Simulation summary

Compound	Symmetry	System	Method	Remark	Result
metathesis reaction Ti(CH$_3$)Cl$_3$ + Zn(C$_2$H$_5$)$_2$ → Ti(C$_2$H$_5$)(CH$_3$)Cl$_2$ + Zn(C$_2$H$_5$)Cl in the gas phase	-	-	ωB97X-D3(BJ)	-	ΔS‡ at 298 K and 1 bar, singlet, vs. separated reactants -199.1 J/(mol K); zero-point vibrational energy contribution to the TS enthalpy relative to the separated reactants, singlet path 4.9 kJ/mol
BP (F-43m) with 6.25% of the B atoms replaced by Si (2.7×10²¹ cm⁻³)	-	neutral dopants in a periodic supercell, undoped r2SCAN lattice parameters, without SOC	DFT-r2SCAN	not checked against measurements	shift of the valence band maximum on doping, referenced to the host atomic cores -0.090 eV; Bloch character retained by the valence band edge 99 %; Si share of the VB edge 2.5 %; energy shift of the bottom of the conduction band on doping, with the cores of the host atoms lined up -0.209 eV; Bloch character retained by the conduction band edge 98 %; Si share of the CB edge 5.7 %
amorphous Ta$_2$O$_5$ surface at a coverage of 4.7 OH per nm²	-	C atom (in C4H10AlO; bonded to 3 H and Al) of the adsorbed product of the step O-H* + AlMe2(OiPr) → O-AlMe(OiPr)* + CH4, 0.79 nm⁻² coverage	HSE06 ΔSCF on r2SCAN+rVV10 geometries	not checked against measurements; one small patch, and a learned potential made the glass; the surface is metastable, as it has a lower form; the product may have lower forms	C 1s core-electron binding energy shift (ΔCEBE) relative to C attached to 3 H and Al in an isolated (CH3)2AlOCH(CH3)2 molecule -1.63 eV
gallium interfacial diffusion at the coincidence-lattice interface of Cu(111) against N-terminated WC-type TaN(0001)	-	commensurate 4:3 interface supercell, rotated 30°, TaN strained -0.6%/-0.6%	RPBE	the same calculation in r2SCAN missed its lab check; an idealized interface	activation energy Q for diffusion parallel to [$\bar{1}$01], incl. any defect formation 0.68 eV; activation energy Q for diffusion parallel to [1$\bar{2}$1], incl. any defect formation 0.68 eV; minimum activation energy over directions, referenced to bulk diffusion -0.93 eV; lowest grain-boundary diffusion activation energy relative to bulk, including the segregation energy -1.00 eV
(101) surface of α-cristobalite SiO$_2$ with 4.9 Q³ silanols per nm²	-	reaction Sn-O-H* + AlMe3 → Sn-O-AlMe2* + CH4 (next cycle's ligand exchange; following O-H* + SnCl4 → O-SnCl3* + HCl and then O-SnCl3* + H2O → O-SnCl2(OH)* + HCl and then O-SnCl2(OH)* + H2O → O-SnCl(OH)2* + HCl and then O-SnCl(OH)2* + H2O → O-Sn(OH)3* + HCl; the grafted Sn is bonded to one O and one OH of the surface), A$_{cell}$ = 1.63 nm²	transition-state theory on r2SCAN+rVV10	this method missed its lab check on barriers; the starting surface has a lower form	log10 of the first-order rate constant in s⁻¹ for barrier crossing from the adsorbed state at 100 °C 5.9; log10 of the first-order rate constant in s⁻¹ for barrier crossing from the adsorbed state at 200 °C 7.3; log10 of the first-order rate constant in s⁻¹ for barrier crossing from the adsorbed state at 300 °C 8.1; log10 of the first-order rate constant in s⁻¹ for barrier crossing from the adsorbed state at 400 °C 8.8
alpha-Al$_2$O$_3$	R$\bar{3}$c	aluminum-site zinc complexed with an aluminum monovacancy (ZnAl–VAl), charge -1, spin 3/2, about C1 symmetry, nucleus: O with 2 Al at 1.85 to 1.91 Å and 1 Zn at 2.14 Å, 3.12 Å from the atom with the most spin	DD-PBE0 on HSE06 geometries	the ground state is unsure	¹⁷O Fermi contact term -17.8 MHz; ¹⁷O dipolar hyperfine coupling T (A∥ = a$_{iso}$ + 2T) -40.6 MHz; ¹⁷O nuclear quadrupole coupling e²Qq/h -14.7 MHz; N↑ − N↓ in the atom's Voronoi cell 0.802 electrons
cadmium telluride CdTe	-	cadmium-site chromium (CrCd), total spin moment of 3 μB in the +1 charge state and 4 μB in the 0 charge state	DD-r2SCAN	-	donor level (+/0) above E$_v$ 0.23 eV; donor level (+/0) below E$_c$ 1.56 eV
4H-SiC(11$\bar{2}$0), clean before adsorbing 3.7 S nm⁻²	-	removal of one surface atom as SiS(g), 1.07 nm² slab cell	RPBE//r2SCAN+rVV10	not checked against measurements; an upper bound	ΔE$_{rem}$ (minimum over sites found, any ligands supplied by the surface) 4.56 eV
Ca-doped polar orthorhombic (Pca2_1) HfO$_2$ with Ca on 3.12% of cation sites, compensating vacancies on 1.56% and uncompensated vacancies on 1.56% of the O sites	-	at zero stress, single quasirandom Hf$_{31}$CaO$_{62}$ supercell without domain walls, tensor axes: 1 long axis, 3 along P (P = 0 in fluorite)	DFT-PBEsol	not checked against measurements	second-order elastic constant C11 372 GPa; second-order elastic constant C22 373 GPa; second-order elastic constant C33 370 GPa; second-order elastic constant C23 127 GPa; second-order elastic constant C13 118 GPa; second-order elastic constant C12 149 GPa
cubic Y$_2$O$_3$	Ia$\bar{3}$	yttrium-site antimony (SbY), charge state +1, total spin 1/2, Y site with CN = 6 (avg. Y–O 2.28 Å), point group ≈ C3	r2SCAN on HSE06 geometries	this charge is never the stable one	total spin population on the O atoms 0.66 electrons; total spin population on the Sb atoms 0.27 electrons; total spin population on the Y atoms 0.07 electrons
interstitial hydrogen near the 4H-SiC(11$\bar{2}$0)/SiO$_2$ interface	-	host a-SiO$_2$, depth from interface 1: 0.1 Å, bonded neighbors: 1 C at q = +1, 2 Si at q = -1	TASK	one site in one model; the same calculation in HSE06 missed its lab check	trap energy E$_T$ − E$_V$ for the +1/0 transition, with E$_V$ of 4H-SiC 1.67 eV
amorphous form of Ga$_2$O$_3$	-	Ga atom (bonded to 5 O at 1.88 to 1.92 Å), no defects, quench #5	r2SCAN with semicore states	such values missed their lab check; a learned potential made the glass	nuclear quadrupole coupling constant C_Q of ⁷¹Ga 14.7 MHz
gaseous Ti(C13H21)2H (C13H21 has SMILES Cc1c(C)c(C)[c-](C(C)(C)C)c1C)	-	from the P$\bar{1}$ crystal, 4 f.u. per primitive cell, disorder replaced by an ordered model	rev-vdW-DF2	-	total dipole moment 1.73 D; average Ti–C bond length 2.359 Å
bare GaN(10$\bar{1}$0) surface	-	band of the antisymmetric C-H stretch of CH3 bonded to N (the highest in wavenumber of 3 such; 2 modes per cell) at the reacting site after the step Hf(NMe2)4 → Hf(NMe2)3* + NMe2*, 1.0 nm² per periodic cell	rev-vdW-DF2	not checked against measurements; the product may have lower forms	out-of-plane IR intensity per cell 0.2 km/mol
complex of one nitrogen vacancy and 2 hydrogen atoms near the interface of SiO$_2$ on the polar surfaces of GaN	-	SiO$_2$/GaN interface 1, gallium-polar (0001) orientation of the GaN, 1.3 Å into the GaN	DFT-HSE06	one site in one model; the defect moves or rebonds away from this site; includes a wider rearrangement of the stack; not checked against measurements	binding energy (positive if bound) relative to 2 separate atoms of interstitial H 4.8 Å into the GaN (Fermi level at the CBM of GaN) 3.83 eV
first intermediate in the aqueous cleavage of the Si-Si bond of SiH(SiH3)(OH)-SiH3 (a cluster model of silicon) by water (helped by NH3)	-	3 further explicit waters, etchant at 1 mol/L, associative path; at this point: adduct	B3LYP-D4/C-PCM	-	length of the Si–Si bond to the leaving group 2.355 Å
substitutional N on the O site in amorphous Ga-Zn-O (Ga:Zn = 1:2)	-	oxygen position formerly bound to gallium (1.77 Å) and zinc (1.90, 1.96 Å), electron chemical potential at the CBM, atomic references ½N$_2$ and ½O$_2$	DD-PBE0	a learned potential made the glass; not checked against measurements, and a related check on crystals missed; a single hole may be bound too weakly; one site in one model	defect formation energy, q = 0 4.60 eV
amorphous In-Ga oxide (In:Ga = 1:1)	-	O atom (bonded to 2 In and 2 Ga; 3.94 Å from the defect) at interstitial H (charge +1; as a hydroxyl; nearest metals Ga at 2.5 Å, In at 2.6 Å, Ga at 2.6 Å, Ga at 2.7 Å and In at 2.8 Å)	HSE06 on r2SCAN geometries	such values missed their lab check; a learned potential made the glass; includes a lasting rearrangement of the glass	¹⁷O NMR quadrupolar coupling parameter C_Q -3.34 MHz
orthorhombic niobium boride Nb$_5$B$_6$	Cmmm	a < b setting	RPBE	not checked against measurements	ħ²ω_p² (Drude, E ∥ a) 25.6 eV²; squared Drude plasma frequency (ħω_p)² along b 24.1 eV²; ħ²ω_p² (Drude, E ∥ c) 21.0 eV²
gas-phase oxidative addition of HF to Ru(C$_6$H$_6$) to form RuH(C$_6$H$_6$)F	-	-	ωB97M-V on a saddle from the learned potential OrbMol-v2	not checked against measurements; DFT didn't confirm this saddle	singlet TS electronic energy with respect to the isolated reactants 45.3 kJ/mol
pyridine adsorbed on bare β-Si3N4(10-10)	-	molecular adsorption, coverage 0.76 nm⁻²	rev-vdW-DF2//r2SCAN+rVV10	not checked against measurements; the gap nearly closes, so it's sensitive to the cell and method; a bond of the surface opens	ΔE$_{ads}$ (negative means binding) -2.58 eV
2H-MoTe$_2$:Ta (P63/mmc, [Ta] = 5.4×10²⁰ cm⁻³, 4.17% of Mo sites)	-	layered bulk, neutral dopants in a periodic supercell, undoped r2SCAN+rVV10 lattice parameters, without SOC	r2SCAN on r2SCAN+rVV10 geometries	not checked against measurements	shift of the valence band maximum on doping, referenced to the host atomic cores 0.042 eV; Bloch character retained by the valence band edge 96 %; Ta share of the VB edge 2.6 %; energy shift of the bottom of the conduction band on doping, with the cores of the host atoms lined up 0.026 eV; Bloch character retained by the conduction band edge 97 %; Ta share of the CB edge 0.7 %
gallium arsenide GaAs	-	arsenic-site carbon complexed with arsenic-site selenium (CAs–SeAs), charge 0, Cs symmetry, local vibrational mode: the highest of 3, mainly a stretch of Ga-C	HSE06 at r2SCAN's lattice	-	harmonic frequency calculated in the 64-atom host supercell with one k-point 588 cm^-1
6-cation-layer rutile (P42/mnm) TiO$_2$(110) slab in vacuum	-	unpassivated slab, 2×1 in-plane supercell, 1 Y in place of Ti and 1 H interstitial per 38 Å², dopants in the second cation plane	r2SCAN+rVV10	not checked against measurements; the k-mesh can miss a band edge	depth of the valence band maximum below the vacuum level of the face near the dopants 7.77 eV; energy from the valence band maximum to the vacuum level at the far face 7.58 eV; electron affinity (E$_{vac}$ − E$_C$), near-dopant face 5.43 eV; E$_{vac}$ − E$_{CBM}$ at the far surface 5.24 eV; calculated E$_{gap}$ (counting any surface states) 2.3 eV